First-principles data

* amorphous form of InGaZnO4, O atom (neighbours Ga at 1.87 Å (which has 4 O), Zn at 2.09 Å (3 O), In at 2.09 Å (6 O); 3.26 Å from the defect) at an O vacancy (charge 0; the missing O was bonded to 2 Ga and 1 Zn; nearest metals Ga at 2.3 Å, Zn at 2.7 Å, Ga at 3.1 Å, Ga at 3.2 Å and Zn at 3.5 Å), spectrum broadened by 1 eV, photon energies calibrated using the experimental ZnO peak: r2SCAN with a full core hole (remark: such values missed their lab check; a learned potential made the glass; includes a lasting rearrangement of the glass) photon energy at which the O K-edge absorption cross section first reaches 0.25 Mb 531.62 eV, intensity-weighted mean energy of the O K-edge absorption (528–548 eV) 538.29 eV, E_peak (O K-edge XAS, peak 1 of 2) 533.8 eV, energy of the 2nd of 2 maxima in the oxygen K-edge X-ray absorption spectrum 538.8 eV